DFT results

clean alpha-Al2O3 (1-102), ordered monolayer of C6H6O (R-OH → RO* + H*, R = phenyl, H* on a surface anion), 4.11 molecules per square nanometre, with 2 in the computational cell by rev-vdW-DF2 -> average number of bonds to the surface 1 per molecule, average adsorbate–substrate bond length d(O–Al) 1.83 Å
clean (100) facet of TiN, ordered monolayer of C6H6O (R-OH → RO* + ½ H2, R = phenyl), 4.48 molecules per square nanometre, with 2 in the computational cell by rev-vdW-DF2 -> average number of bonds to the surface 1 per molecule, average adsorbate–substrate bond length d(O–Ti) 1.85 Å
unpassivated (110) face of rutile-structured SnO2, ordered monolayer of the carboxylic acid C7HF5O2 (R-COOH → RCOO* + H*, R = pentafluorophenyl, H* on a surface anion), 2.33 molecules per square nanometre, with 1 in the computational cell by rev-vdW-DF2 (remark: sensitive to the slab's thickness) -> average number of bonds to the surface 2 per molecule, average adsorbate–substrate bond length d(O–Sn) 2.20 Å